Calculated properties

At the r²SCAN level, intermetallic SrNiAl$_{2}$ [#63] shows a shear modulus of 40 GPa and a Young's modulus of 99 GPa. According to r²SCAN, Mg5Cu12Al12 [I-43m] has a magnetic moment of 0.00 μB per atom. According to r²SCAN, intermetallic SrAu$_{4}$Zn [#187] has a volume of 20.9 Å³ per atom. According to r²SCAN, Sc$_{3}$Al$_{5}$O$_{12}$ (scandium aluminum oxide) [#230] has a formation energy of -3.49 eV per atom.